Computed values

r²SCAN+rVV10 predicts that α-MgCl2 (R-3m) has an average electron effective mass of 0.38 m0.